DFT results

tungsten at the Σ11 (113)[11̄0] symmetric tilt boundary of body-centered cubic Mo, A = 0.99 nm² per solute / RPBE (remark: the same calculation in r2SCAN missed its lab check) / segregation energy from a substitutional site in bulk Mo (negative if bound) (most stable site): 0.01 eV